Computed values

We ran r2SCAN on face-centered cubic Ru ((111) in-plane biaxial strain of -0.5%) and found that its density of states N(E) averaged over approximately E$_{F}$ ± 0.2 eV is 1.024 states/eV per atom, its mean magnitude of the group velocity on the Fermi surface is 7.151 10⁵ m/s, its strain energy is 1.527 meV atom⁻¹ and its average in-plane normal stress (+ tensile, − compressive) is -3.762 GPa.

We ran revTPSS on VCrB2 (space group Amm2) (+2.25% biaxial strain in the (001) plane, other dimensions held) and found that its density of states N(E) averaged over approximately E$_{F}$ ± 0.2 eV is 0.588 states/eV per atom and its mean magnitude of the group velocity on the Fermi surface is 3.343 10⁵ m/s.

When A15 W (uniaxial [111] strain of +2%) is calculated with LDA (remark: doubtful: the k-mesh, or the interpolation on it, may be too coarse), the density of states N(E) averaged over approximately E$_{F}$ ± 0.2 eV is 0.376 states/eV per atom.

When intermetallic LiPt$_{2}$ (space group Fd$\bar{3}$m) is calculated with OFR2 (remark: doubtful), the density of states N(E) averaged over approximately E$_{F}$ ± 0.2 eV is 0.380 states/eV per atom.

We ran r2SCAN on CrFe5Tl2 (space group I4/mmm) (remark: doubtful) and found that its density of states N(E) averaged over approximately E$_{F}$ ± 0.2 eV is 0.676 states/eV per atom, its spin polarization near the Fermi level is -47.26 %, its second-order elastic constant C$_{11}$ is 181.6 GPa, its second-order elastic constant C$_{12}$ is 25.25 GPa, its second-order elastic constant C$_{13}$ is 73.38 GPa and its second-order elastic constant C$_{33}$ is 122.3 GPa.

When CdMg5 (space group P-62m) is calculated with PBEsol, the density of states N(E) averaged over approximately E$_{F}$ ± 0.2 eV is 0.363 states/eV per atom.

When SrCuGe$_{3}$ (strontium copper germanide) (space group I4mm) is calculated with r2SCAN, the density of states N(E) averaged over approximately E$_{F}$ ± 0.2 eV is 0.209 states/eV per atom.

When CoCu$_{2}$Hf$_{2}$IrSc$_{2}$ (space group P$\bar{4}$m2) is calculated with r2SCAN, the density of states N(E) averaged over approximately E$_{F}$ ± 0.2 eV is 0.665 states/eV per atom.

We ran BLYP on MoTiCSi (space group R3m) and found that its density of states N(E) averaged over approximately E$_{F}$ ± 0.2 eV is 0.789 states/eV per atom and its mean magnitude of the group velocity on the Fermi surface is 3.289 10⁵ m/s.

When intermetallic Ru$_{4}$CoAu$_{4}$ (space group I4/mmm) (-3.6% (100) biaxial strain, out-of-plane dimension fixed) is calculated with HISS, the density of states N(E) averaged over approximately E$_{F}$ ± 0.2 eV is 0.419 states/eV per atom, the spin polarization near the Fermi level is -5.04 % and the highest spin moment of any atom is 2.501 μ_B.

When Sn$_{4}$Ga$_{2}$S (tin gallium sulfide) (space group C2/m) is calculated with PBEsol, the density of states N(E) averaged over approximately E$_{F}$ ± 0.2 eV is 0.423 states/eV per atom.

When intermetallic Ti$_{5}$Ir (space group C2/m) is calculated with LDA (VWN), the density of states N(E) averaged over approximately E$_{F}$ ± 0.2 eV is 1.475 states/eV per atom.

We ran r2SCAN+D4 on intermetallic Ag$_{2}$Cu$_{5}$ (space group I4/mmm) (optimized from an Immm cell) and found that its density of states N(E) averaged over approximately E$_{F}$ ± 0.2 eV is 0.288 states/eV per atom and its energy per atom referenced to the I4/mmm structure is 0.73 meV atom⁻¹.

We ran PBEsol on NaErO$_{2}$ (sodium erbium oxide) (space group I4$_{1}$/amd) and found that its density of states N(E) averaged over approximately E$_{F}$ ± 0.2 eV is 1.649 states/eV per atom, its spin polarization near the Fermi level is -100 % and its highest spin moment of any atom is 2.821 μ_B.

We ran HSE06 on intermetallic YScIn$_{6}$ (space group P4/mmm) and found that its density of states N(E) averaged over approximately E$_{F}$ ± 0.2 eV is 0.383 states/eV per atom.

When Mg4RhPd2Ag (space group R-3m) (+3% biaxial strain in the (0001) plane, other dimensions held) is calculated with PBEsol, the density of states N(E) averaged over approximately E$_{F}$ ± 0.2 eV is 0.437 states/eV per atom, the strain energy is 20.03 meV atom⁻¹ and the average in-plane normal stress (+ tensile, − compressive) is 6.370 GPa.

We ran HSEsol+SOC on Ti3MoCo2Si3 (space group Amm2) (+1% biaxial strain in the (001) plane) and found that its density of states N(E) averaged over approximately E$_{F}$ ± 0.2 eV is 0.379 states/eV per atom.

When ZrIrSi (zirconium iridium silicide) (space group P$\bar{6}$2m) is calculated with HSE06, the density of states N(E) averaged over approximately E$_{F}$ ± 0.2 eV is 0.329 states/eV per atom.

We ran optB88-vdW on GaInNSb (space group P3m1) (at 3 GPa) and found that its density of states N(E) averaged over approximately E$_{F}$ ± 0.2 eV is 0.262 states/eV per atom.

When WTe$_{3}$ (tungsten telluride) (space group Cmcm) (in the NbTe$_{3}$ lattice) is calculated with HISS+SOC, the density of states N(E) averaged over approximately E$_{F}$ ± 0.2 eV is 0.352 states/eV per atom.

When intermetallic Cu$_{8}$Co (space group I4/mmm) is calculated with PBEsol, the density of states N(E) averaged over approximately E$_{F}$ ± 0.2 eV is 0.534 states/eV per atom, the spin polarization near the Fermi level is -39.20 % and the highest spin moment of any atom is 1.221 μ_B.

When CrPt6Pb (space group P4/mmm) is calculated with LDA, the density of states N(E) averaged over approximately E$_{F}$ ± 0.2 eV is 1.125 states/eV per atom, the spin polarization near the Fermi level is 58.72 % and the highest spin moment of any atom is 2.471 μ_B.

We ran PBEsol on NiMn$_{2}$S$_{4}$ (nickel manganese sulfide) (space group C2/m) (remark: not the ground state) and found that its density of states N(E) averaged over approximately E$_{F}$ ± 0.2 eV is 0.718 states/eV per atom, its spin polarization near the Fermi level is 7.15 % and its highest spin moment of any atom is 1.038 μ_B.

When intermetallic BaMgIn$_{3}$ (space group I$\bar{4}$m2) (uniaxial [100] strain of +1.5%) is calculated with HSE06, the density of states N(E) averaged over approximately E$_{F}$ ± 0.2 eV is 0.273 states/eV per atom.